Compound; Space group; System; Method; Result
CaYLi2In2; P-3m1; -; PET-OMat-S (machine-learned potential); "G_H 17.92 GPa; polycrystalline Young's modulus (Hill) 45.12 GPa; C11 67.12 GPa; C12 21.87 GPa; C13 16.78 GPa; C33 43.38 GPa"
NiSrBaSbO₆; F4̄3m, #216; +2% (001) biaxial strain, out-of-plane dimension fixed; r2SCAN meta-GGA; "near-Fermi-level density of states (DOS, window half-width ≈ 0.2 eV) 0.170 states/eV per atom; strain energy E_s 10.06 meV per atom; mean in-plane stress σ_∥ (positive = tensile) 6.522 GPa"
V₂GeO₆; C2/m, #12; FM; MS-B86bl; "near-Fermi-level density of states (DOS, window half-width ≈ 0.4 eV) 0.317 states/eV per atom; spin polarization around the Fermi energy 99.88 %; maximum local spin moment 1.036 μB"
Hg₃Ir₂Sc₃; P6̄2m, #189; -; MACE-MPA-0 (machine-learned potential); ΔE_f -0.58 eV atom⁻¹